Compound & System & Method & Remark & Result \\
\hline
gaseous butylphosphonic acid (BuPO3H2) & C atom (bonded to 2 H and 2 C; C-C 1.52 to 1.53 Å), isolated molecule & r2SCAN ΔSCF on r2SCAN+rVV10 geometries & - & C 1s binding energy (referenced to the vacuum level, calibrated to one measured line) 290.77 eV; ΔE_B(C 1s) relative to C bound to 4 H in CH4(g) -0.07 eV; initial-state component of the C 1s binding energy shift with respect to C coordinated by 4 H atoms in gaseous CH4 0.82 eV; C 1s core-level shift minus its initial-state part, relative to C bonded to 4 H in gas-phase CH4 -0.89 eV \\
ligand-exchange pathway from RhCl3 + AlH(CH3)2 to RhHCl2 + Al(CH3)2Cl in the gas phase & - & ωB97X-D3(BJ) & - & length of the newly formed Rh–H bond in the first product 1.51 Å; MBO of the newly formed Rh–H bond in product 1 0.94; partial atomic charge (Hirshfeld) on Rh in product 1 0.44 e; new Al–Cl bond length in the second product 2.11 Å; Al-Cl Mayer BO (bond formed, product 2) 1.14; Hirshfeld (stockholder) charge on the second product's Al atom 0.58 e \\
gas-phase dissociative electron attachment e⁻ + LaMe3 → LaMe2⁻ + CH3 & - & ωB97M-V//ωB97X-D3(BJ) & not checked against measurements & thermodynamic threshold energy at 0 K 2.01 eV \\
O_i point defect near the interface of a-Al2O3 on a-InGa3Zn2O8 & 6.4 Å into the amorphous InGa3Zn2O8 from interface 2, bonded to 1 O at charge +2, bonded to 1 Ga + 2 In + 1 Zn at charge -2 & HSE06 & one site in one model; this method missed its lab check & isotropic part of the 17O hyperfine tensor at the atom with the largest spin, charge state +1 -50.3 MHz \\